Computed values

Task: estimate the HISS result for interstitial H near the interface of amorphous SiO<sub>2</sub> on amorphous InGaZnO<sub>4</sub> (model 2) (4.0 Å into the amorphous SiO2 from interface 2, bonded to 1 O at charge +1, bonded to 1 Si at charge -1) (remark: one site in one model; its depth differs with its charge; the same calculation in HSE06 missed its lab check).
Answer: effective electron correlation energy, U_eff, of the defect in charge state 0 -3.03 eV

Task: estimate the TASK result for an O vacancy near where SiO<sub>2</sub> meets the (11-20) face of 4H-SiC (2.2 Å into the amorphous SiO2 from interface 2, at a site bonded to 2 Si) (remark: one site in one model; not converged with the cell's size; the same calculation in HSE06 missed its lab check).
Answer: effective electron correlation energy, U_eff, of the defect in charge state +1 -2.13 eV

Q: What does DD-PBE0 give for N_O in a-InGaZnO<sub>4</sub> (at an O site originally bonded to Ga at 1.86 Å, Zn at 1.97 Å, In at 2.21 Å) (remark: a learned potential made the glass; not checked against measurements, and a related check on crystals missed; a single hole may be bound too weakly; one site in one model)?
A: The effective U parameter (correlation energy) is -0.46 eV.

Q: What does HSE give for N on O's site in amorphous In-Ga oxide (In:Ga = 2:1) (at an O site originally bonded to Ga at 1.92 Å, Ga at 1.94 Å, In at 2.06 Å) (remark: a learned potential made the glass; not checked against measurements, and a related check on crystals missed; a single hole may be bound too weakly; one site in one model)?
A: The effective U parameter (correlation energy) is -0.38 eV.

Q: What does HSE give for an O-vacancy defect near the Hf<sub>0.5</sub>Zr<sub>0.5</sub>O<sub>2</sub>(100) (orthorhombic)/SiO<sub>2</sub> (amorphous) interface (4.5 Å into the orthorhombic Hf0.5Zr0.5O2 from interface 2, at a site bonded to 1 Hf + 2 Zr) (remark: one site in one model; this method missed its lab check)?
A: The effective electron correlation energy, U_eff, of the defect in charge state +1 is 0.36 eV, the effective electron correlation energy, U_eff, of the defect in charge state 0 is 1.08 eV and the effective electron correlation energy, U_eff, of the defect in charge state -1 is -0.01 eV.

Q: What does TASK give for interstitial H near the a-HfO<sub>2</sub>/a-In<sub>2</sub>O<sub>3</sub> interface (0.5 Å into the amorphous HfO2 from interface 2, bonded to 1 O at charge +1, bonded to 2 In at charge -1) (remark: one site in one model; its depth differs with its charge; the same calculation in HSE06 missed its lab check)?
A: The effective electron correlation energy, U_eff, of the defect in charge state 0 is -4.20 eV.

Task: estimate the HSE result for a single N-for-O substitution in an amorphous oxide with cation composition In:Ga:Zn = 1:3:2 (at an O site originally bonded to Ga at 1.79 Å, Zn at 1.94 Å, Zn at 2.10 Å, In at 2.41 Å) (remark: a learned potential made the glass; not checked against measurements, and a related check on crystals missed; a single hole may be bound too weakly; one site in one model; includes a lasting rearrangement of the glass).
Answer: effective U parameter (correlation energy) -0.23 eV